Calculated properties

formula & case & method & remark & result \\
\hline
low-density a-InGaZnO4 (ρ = 5.24 g/cm³) & Ga atom (bonded to 4 O at 1.82 to 1.87 Å) (the lower in coupling of 2 such), pristine structure from quench run 8 & r²SCAN with semicore states & such values missed their lab check; a learned potential made the glass & quadrupole coupling C_Q of ⁷¹Ga -15.1 MHz \\
Ga2O3 in the amorphous phase & Ga atom (bonded to 4 O; 3.84 Å from the defect) at an O vacancy holding one H (charge -1; as H on metal; the missing O was bonded to 3 Ga; nearest metals Ga at 1.8 Å, Ga at 1.9 Å, Ga at 2.4 Å, Ga at 3.3 Å and Ga at 3.6 Å) & r2SCAN & such values missed their lab check; a learned potential made the glass; metals trap two of the electrons, and in HSE06 such forms are almost never as stable as charge +1 & quadrupole coupling C_Q of ⁷¹Ga 9.4 MHz; field-gradient asymmetry η 0.66 \\